gas-phase reaction between Sb(N(CH3)2)3 and BH3 that forms SbH(N(CH3)2)2 and BH2N(CH3)2 by ωB97X-D3(BJ) → distance between the newly bonded Sb and H atoms in the first product 1.71 Å, Mayer bond order (MBO) of the newly formed Sb–H bond in the first product 0.96, q_Hirshfeld(Sb) in product 1 0.37 e, interatomic distance R(B-N) of the newly created bond in the second product 1.39 Å, B–N Mayer bond order in the second product (new bond) 1.45, Hirshfeld charge of the boron atom in the second product 0.10 e